Computed values

DFT (PBEsol) predicts that monoclinic Cs2KHSe2O8 in C2/m, monoclinic (remark: doubtful: the cell and its end members may not have kept one structure) has an excess enthalpy over a mechanical mixture of C2/m Cs3HSe2O8 and C2/m K3HSe2O8 of 2.118 meV atom⁻¹.